formula & symmetry & functional & result \\
\hline
TiAu2Zn & P4/mmm & r2SCAN & volume 16 Å³/atom \\
Hf2NiRh5 & P4/mmm & r2SCAN & density 13.19 g/cm³; energy above competing phases -1 meV/atom; cohesive energy 6.31 eV/atom; states at Fermi level 0.77 per eV per atom \\
RbHgAuSe2 & Cmme & r2SCAN+rVV10 & density 7.32 g/cm³; energy above competing phases 26 meV/atom; cohesive energy 2.74 eV/atom \\
AgBiTe2 (silver bismuth telluride) & R-3m & r2SCAN+rVV10 & formation energy -0.2 eV/atom \\
ScZrN2 & I4_1/amd & r2SCAN & phonon-limited resistivity at 300 K along the best direction in r2SCAN 11.91 μΩ cm; ratio of the highest to the lowest resistivity by direction in r2SCAN 1.37; phonon-limited resistivity at 77 K by Ziman's formula in r2SCAN 0.67 μΩ cm; rise of the phonon-limited resistivity with temperature at 300 K 0.48 % per K; Drude lifetime of the electrons at 300 K in r2SCAN 9.5 fs; plasma energy in r2SCAN 6.28 eV \\
Ag2MgTe2 & P-3m1 & r2SCAN+rVV10 & net magnetic moment 0.0 μB/atom \\
YBr3(ClO2)2 & C2/m & r2SCAN+rVV10 & lowest optical vibration at Γ -49 cm⁻¹; highest vibration at Γ, with the longitudinal shift 900 cm⁻¹ \\
RaBa & Fd-3m & PBEsol with the coupling to phonons & Sommerfeld coefficient γ 6.79 mJ/(mol K²) \\
Y6RuGa & P2_1/m & r2SCAN & volume 28 Å³/atom \\
MnFe2 & I4/mmm & r2SCAN & volume 12 Å³/atom \\
Bi2TaNbO8 & C2 & DD-r2SCANH with spin-orbit coupling & calculated band gap 3.8 eV \\
Ba2Al2GeSi & P-6m2 & linear response in PBEsol & electron-phonon coupling λ 0.79 \\